First-principles data

formula, case, method, remark, result
gaseous SiF(OMe), name: fluoro(methoxo)silicon, ωB97M-V//ωB97X-D3(BJ), the ion is at best metastable, Si 3p character of the excess-electron orbital in the relaxed anion 84 %; F 2p character of the excess-electron orbital in the relaxed anion 4 %; fraction of the relaxed anion's excess-electron orbital outside the occupied free-atom shells 7 %; root-mean-square radius of the excess electron's orbital at the optimized anion geometry 2.4 angstrom
gaseous SiMe2Br2, name: dibromodimethylsilane, ωB97M-V//ωB97X-D3(BJ), -, Si 3p character of the excess-electron orbital in the relaxed anion 37 %; Br 4p character of the excess-electron orbital in the relaxed anion 31 %; Si 3s character of the excess-electron orbital in the relaxed anion 20 %; root-mean-square radius of the excess electron's orbital at the optimized anion geometry 2.2 angstrom
gaseous Si(vinyl)F, name: fluoro(vinyl)silicon, ωB97M-V//ωB97X-D3(BJ), -, Si 3p character of the excess-electron orbital in the relaxed anion 64 %; C 2p character of the excess-electron orbital in the relaxed anion 30 %; root-mean-square radius of the excess electron's orbital at the optimized anion geometry 2.2 angstrom
gaseous SiH(NEt2)2, name: bis(diethylamido)hydridosilicon, ωB97M-V//ωB97X-D3(BJ), -, Si 3p character of the excess-electron orbital in the relaxed anion 60 %; Si 3s character of the excess-electron orbital in the relaxed anion 21 %; N 2p character of the excess-electron orbital in the relaxed anion 6 %; H 1s character of the excess-electron orbital in the relaxed anion 5 %; root-mean-square radius of the excess electron's orbital at the optimized anion geometry 1.8 angstrom